Calculated properties

Hf3Se (space group Cmcm) was studied in DFT (LDA) (remark: doubtful: it includes the strain energy of another functional's geometry), where its formation energy equals -0.60 eV/atom.
CsCaScF6 (space group P-6) was studied in PET-MAD-S 1.6 (machine-learned potential), where its formation energy equals -3.88 eV/atom.
Pb6S3Se2Te (space group C2/m, no. 12) was studied in DFT (PBEsol), where its formation energy equals -0.51 eV/atom.
CoZrF6 (space group R-3) was studied in DFT (LDA) (remark: doubtful: it includes the strain energy of another functional's geometry), where its formation energy equals -3.09 eV/atom.
Within DFT (r2SCAN), PtGaAl2 intermetallic (space group Cmcm, no. 63) is found to have a formation energy of -0.58 eV/atom.
Ga4As2PSb (space group I-4) was studied in AM05, where its formation energy equals -0.27 eV/atom.
Within hybrid DFT (HSE06), Al3Ga5N7P (space group P3m1, no. 156) (remark: doubtful: it includes the strain energy of another functional's geometry) is found to have a formation energy of -0.74 eV/atom.
Within DFT (PBEsol), Ca4Mg2SbAsBi2 (space group Cm, no. 8) is found to have a formation energy of -0.87 eV/atom.